First-principles data

Q: What does r2SCAN + T-matrix and Boltzmann transport give for a Mn substitutional on Si (MnSi) in 3C-SiC in No. 216 (charge q = 0, 2S = 3) (remark: this method missed its lab check; leaves out scattering by the defect's spin or reorientation; rough, as its electronic state depends on the k-points; rough, as an atom is too loosely held to be harmonic; sensitive to a small gap between the defect's levels)?
A: The κL at 300 K with 1 × 10¹⁷ defects/cm³ is 462 W/(m·K), the lattice component of the thermal conductivity at 300 K with 1 × 10¹⁸ defects per cm³ is 381 W/(m·K), the κ_lat(300 K) at a defect concentration of 1×10¹⁹ cm⁻³ is 234 W/(m·K), the κph (T = 300 K, N_def = 1 × 10²⁰ cm⁻³) is 78.9 W/(m·K) and the phononic thermal conductivity at 300 K with 1 × 10²¹ defects per cubic centimetre is 13.8 W/(m·K).